Calculated properties

monoclinic ZrO2 in P21/c, Si on Zr's site next to a vacancy of O, charge +1, spin 1/2, on the O site with 3 Zr at a mean 2.09 Å, about C1 symmetry, nucleus: Zr with 6 O at 2.03 to 2.29 Å, with the most spin by PBEsol on HSE06 geometries (remark: this charge is never the stable one) → net spin on the atom (in its Voronoi cell) 0.311 electrons
diamond (carbon), O–Sn defect pair (OC–SnC), charge -1, spin 1/2, about C1 symmetry, nucleus: Sn with 1 O at 1.84 Å and 7 C at 1.92 to 2.56 Å, part of the defect, 2.52 Å from the atom with the most spin by r2SCAN on HSE06 geometries → net spin on the atom (in its Voronoi cell) 0.003 electrons
monoclinic HfO2 in P21/c, Be on Hf's site, charge -1, spin 1/2, about C1 symmetry, nucleus: Hf with 7 O at 2.02 to 2.25 Å, 4.23 Å from the atom with the most spin by HSE06 (remark: this charge is never the stable one) → net spin on the atom (in its Voronoi cell) 0.009 electrons, net s spin on the atom (in its PAW sphere) 0.001 electrons, net p spin on the atom (in its PAW sphere) 0.003 electrons, net d spin on the atom (in its PAW sphere) 0.005 electrons
cassiterite (tin(IV) oxide), Y incorporated on the Sn sublattice (YSn), charge 0, spin 1/2, about Cs symmetry, nucleus: Sn with 6 O at 2.06 to 2.08 Å, 4.74 Å from the atom with the most spin, mean of 2 alike by PBEsol on HSE06 geometries → net spin on the atom (in its Voronoi cell) -0.001 electrons
zinc-blende gallium monoarsenide in #216, Mg–H defect pair (Mg_Ga–H_i), charge -1, spin 1/2, about Cs symmetry, nucleus: Ga with 4 As at 2.44 to 2.46 Å, 7.95 Å from the atom with the most spin by r2SCAN on HSE06 geometries (remark: this charge is never the stable one; not fully relaxed) → net spin on the atom (in its Voronoi cell) 0.030 electrons
cubic yttrium(III) oxide, Ge–Ge defect pair (GeY–GeY), charge -1, spin 1/2, on the Y site with 6 O at a mean 2.28 Å and the Y site with 6 O at a mean 2.28 Å, about C1 symmetry, nucleus: Y with 6 O at 2.22 to 2.32 Å, 3.83 Å from the atom with the most spin by DD-PBE0 on HSE06 geometries (remark: this charge is never the stable one) → net spin on the atom (in its Voronoi cell) 0.007 electrons
diamond cubic elemental silicon, B–Se defect pair (BSi–SeSi), charge 0, spin 1/2, about Cs symmetry, nucleus: Si with 4 Si at 2.36 Å, 5.85 Å from the atom with the most spin, mean of 4 alike by DD-PBE0 on HSE06 geometries (remark: probably depends on the cell's size) → net spin on the atom (in its Voronoi cell) 0.006 electrons
ordered Hf0.5Zr0.5O2 in #7, Zn incorporated on the Hf sublattice (ZnHf), polar orthorhombic phase, Hf and Zr in alternate (001) planes, charge -1, spin 1/2, about C1 symmetry, nucleus: Zn with 6 O at 2.09 to 2.26 Å, part of the defect, 2.09 Å from the atom with the most spin by DD-PBE0 on HSE06 geometries (remark: this charge is never the stable one) → net spin on the atom (in its Voronoi cell) -0.002 electrons